transition-state theory on r²SCAN+rVV10 gives HfCl4 adsorbed on a full inhibitor layer of (dimethylamino)trimethylsilane (bound by SiMe3(NMe2) + H* → SiC3H9* + C2H7N; 0.7 per nm²) on methylated a-SiO2 slab modeling SiOCH, bearing 2.8 Si-CH3 groups and 1.4 OH groups per nm² (surface cell area 1.45 nm²) (remark: not checked against measurements; one patch of a glass that a learned potential made; the slab may have a lower form; with estimated vibrations) a log10 of the molecular desorption rate constant in s⁻¹ at 150 °C of 12.4.